Task: estimate the CCSD(T)//ωB97X-D3(BJ) result for gaseous As(OEt)2 (name: diethoxoarsenic) (remark: not checked against measurements).
Answer: vertical ionization energy 7.59 eV, adiabatic ionization energy 6.72 eV, vertical electron affinity 0.67 eV, adiabatic electron affinity 1.02 eV and anion vertical detachment energy 1.27 eV

Q: What does CCSD(T)//ωB97X-D3(BJ) give for gaseous NMe (name: methylnitrogen) (remark: not checked against measurements)?
A: The vertical ionization energy is 11.04 eV and the adiabatic ionization energy (the cation is rearranged) is 7.60 eV.

Q: What does r2SCAN-D4//ωB97X-D3(BJ) give for gaseous Te(NCO)2 (name: bis(isocyanato)tellurium) (remark: not checked against measurements)?
A: The vertical ionization energy is 8.59 eV, the adiabatic ionization energy is 8.35 eV, the vertical electron affinity is 0.85 eV, the adiabatic electron affinity is 2.67 eV and the anion vertical detachment energy is 3.69 eV.

Task: estimate the PBE0-D3(BJ)//ωB97X-D3(BJ) result for gaseous Sc(MeCp) (name: (methylcyclopentadienyl)scandium) (remark: not checked against measurements).
Answer: vertical ionization energy 5.42 eV, adiabatic ionization energy 5.36 eV, vertical electron affinity 0.48 eV, adiabatic electron affinity 0.54 eV and anion vertical detachment energy 0.56 eV

Q: What does ωB97M-V//ωB97X-D3(BJ) give for gaseous Co(NMe2) (name: (dimethylamido)cobalt) (remark: not checked against measurements; a ground state's spin is unsure; spin-contaminated; not a one-electron transition, so may not be a spectrum's first strong band)?
A: The vertical ionization energy is 6.76 eV.

Task: estimate the PBE0-D3(BJ)//ωB97X-D3(BJ) result for gaseous Mg(CF3)2 (name: bis(trifluoromethyl)magnesium) (remark: not checked against measurements).
Answer: vertical ionization energy 10.21 eV, adiabatic ionization energy (the cation is rearranged) 9.24 eV, vertical electron affinity 0.46 eV, adiabatic electron affinity 1.43 eV and anion vertical detachment energy 2.18 eV

Q: What does r2SCAN-D4//ωB97X-D3(BJ) give for gaseous Ru(CO)3(NCMe) (name: (acetonitrile)tricarbonylruthenium) (remark: not checked against measurements)?
A: The vertical ionization energy is 7.48 eV, the adiabatic ionization energy is 6.76 eV, the vertical electron affinity is 0.61 eV, the adiabatic electron affinity is 0.99 eV and the anion vertical detachment energy is 1.47 eV.

Q: What does PBE0-D3(BJ)//ωB97X-D3(BJ) give for gaseous SiH3(NMe2) (name: (dimethylamino)silane) (remark: not checked against measurements)?
A: The vertical ionization energy is 8.37 eV and the adiabatic ionization energy is 7.92 eV.

Q: What does CCSD(T)//ωB97X-D3(BJ) give for gaseous SbF4 (name: antimony tetrafluoride) (remark: not checked against measurements)?
A: The vertical ionization energy is 11.17 eV, the adiabatic ionization energy is 9.62 eV, the vertical electron affinity is 3.63 eV, the adiabatic electron affinity is 4.64 eV and the anion vertical detachment energy is 5.40 eV.

Task: estimate the CCSD(T)//ωB97X-D3(BJ) result for gaseous AlHMe (name: hydrido(methyl)aluminium) (remark: not checked against measurements).
Answer: vertical ionization energy 7.38 eV, vertical electron affinity 0.68 eV, adiabatic electron affinity 1.00 eV and anion vertical detachment energy 1.25 eV

Q: What does PBE0-D3(BJ)//ωB97X-D3(BJ) give for gaseous SeCl(OiPr) (name: chloro(isopropoxo)selenium) (remark: not checked against measurements)?
A: The vertical ionization energy is 8.66 eV, the vertical electron affinity is 0.16 eV, the adiabatic electron affinity is 1.71 eV and the anion vertical detachment energy is 3.31 eV.

Task: estimate the PBE0-D3(BJ)//ωB97X-D3(BJ) result for gaseous MoCp2F (name: bis(cyclopentadienyl)fluoromolybdenum) (remark: not checked against measurements).
Answer: vertical ionization energy 6.19 eV, adiabatic ionization energy 6.08 eV, vertical electron affinity 0.34 eV, adiabatic electron affinity 0.76 eV and anion vertical detachment energy 1.03 eV

Task: estimate the CCSD(T)//ωB97X-D3(BJ) result for gaseous AlH3(NMe3) (name: trihydrido(trimethylamine)aluminium) (remark: not checked against measurements).
Answer: vertical ionization energy 9.89 eV and adiabatic ionization energy 8.69 eV

Q: What does PBE0-D3(BJ)//ωB97X-D3(BJ) give for gaseous GaMe2(NSi2H6) (name: (disilylamido)dimethylgallium)?
A: The vertical ionization energy is 9.09 eV.

Task: estimate the PBE0-D3(BJ)//ωB97X-D3(BJ) result for gaseous SO(OH)2 (name: sulfurous acid).
Answer: vertical ionization energy 10.95 eV and adiabatic ionization energy 10.13 eV

Q: What does r2SCAN-D4//ωB97X-D3(BJ) give for gaseous MgCl(SH) (name: chloro(sulfanyl)magnesium) (remark: not checked against measurements)?
A: The vertical ionization energy is 9.66 eV, the adiabatic ionization energy is 9.52 eV, the vertical electron affinity is 0.44 eV, the adiabatic electron affinity is 1.09 eV and the anion vertical detachment energy is 1.79 eV.

Task: estimate the ωB97M-V//ωB97X-D3(BJ) result for gaseous OsCp (name: (cyclopentadienyl)osmium) (remark: a structure keeps a stray imaginary mode).
Answer: vertical ionization energy 5.96 eV

Task: estimate the ωB97M-V//ωB97X-D3(BJ) result for gaseous Ti(C5Me5) (name: (pentamethylcyclopentadienyl)titanium) (remark: not checked against measurements; a ground state's spin is unsure).
Answer: vertical ionization energy 5.12 eV, adiabatic ionization energy 5.07 eV, vertical electron affinity 0.47 eV, adiabatic electron affinity 0.56 eV and anion vertical detachment energy 0.56 eV

Q: What does r2SCAN-D4//ωB97X-D3(BJ) give for gaseous ZrCl3(O2CH) (name: trichloro(formato)zirconium) (remark: not checked against measurements)?
A: The vertical ionization energy is 10.87 eV, the adiabatic ionization energy is 10.38 eV, the vertical electron affinity is 1.03 eV, the adiabatic electron affinity is 1.39 eV and the anion vertical detachment energy is 1.85 eV.

Task: estimate the CCSD(T)//ωB97X-D3(BJ) result for gaseous CH4 (name: methane).
Answer: vertical ionization energy 14.37 eV and adiabatic ionization energy 12.56 eV

Task: estimate the PBE0-D3(BJ)//ωB97X-D3(BJ) result for gaseous Bi(OMe) (name: methoxobismuth) (remark: not checked against measurements).
Answer: vertical ionization energy 7.69 eV, adiabatic ionization energy 7.63 eV, vertical electron affinity 1.09 eV, adiabatic electron affinity 1.26 eV and anion vertical detachment energy 1.26 eV

Q: What does PBE0-D3(BJ)//ωB97X-D3(BJ) give for gaseous ZnCl(NC4H8) (name: chloro(pyrrolidino)zinc) (remark: not checked against measurements)?
A: The vertical ionization energy is 7.85 eV, the adiabatic ionization energy is 7.43 eV, the adiabatic electron affinity is 0.62 eV and the anion vertical detachment energy is 1.83 eV.

Task: estimate the PBE0-D3(BJ)//ωB97X-D3(BJ) result for gaseous Ir(hfac) (name: (hexafluoroacetylacetonato)iridium) (remark: not checked against measurements).
Answer: vertical ionization energy 7.94 eV, adiabatic ionization energy 7.88 eV, vertical electron affinity 1.46 eV, adiabatic electron affinity 1.79 eV and anion vertical detachment energy 2.15 eV

Task: estimate the ωB97M-V//ωB97X-D3(BJ) result for gaseous Ir(C5Me5)(CO)2 (name: dicarbonyl(pentamethylcyclopentadienyl)iridium) (remark: not checked against measurements).
Answer: vertical ionization energy 6.90 eV and adiabatic ionization energy 6.64 eV